First-principles data

Formula, Space group, Theory, Remark, Energy of mixing from InTe and GaTe in the I4/mcm structure [meV/atom]
ordered In0.5Ga0.5Te, "I222, no. 23", DFT-HSE06, doubtful: it includes the strain energy of another functional's geometry, 7.126